Calculated properties

HSE06+D3 predicts that a 2D form of BSe (double layer, 180° relative rotation, Se facing a hollow of the other layer) has an electron affinity (EA) of 2.7 eV. PBEsol+D3(BJ) gives a 2D form of GaAlSeS (remark: doubtful) an electron affinity (EA) of 3.6 eV.